When a ferroelectric Pca2_1 Hf0.5Zr0.5O2(111) film sandwiched between Ru(0001) electrodes under short-circuit conditions (6 cation planes thick, ordered alloy, hcp Ru strained to fit the film, abrupt single-domain model, polarization counted from cubic fluorite, with 1/2 O added for each outermost cation at its top interface, polarized toward the top interface, planes counted from the interface that the polarization points away from) is calculated with r2SCAN+rVV10 (remark: not checked against measurements), the out-of-plane polar shift between the cation and anion sublattices at cation layer 1 is 0.18 Å, the out-of-plane polar shift between the cation and anion sublattices at cation layer 2 is 0.20 Å, the out-of-plane polar shift between the cation and anion sublattices at cation layer 3 is 0.20 Å, the out-of-plane polar shift between the cation and anion sublattices at cation layer 4 is 0.20 Å, the out-of-plane polar shift between the cation and anion sublattices at cation layer 5 is 0.20 Å and the out-of-plane polar shift between the cation and anion sublattices at cation layer 6 is 0.20 Å.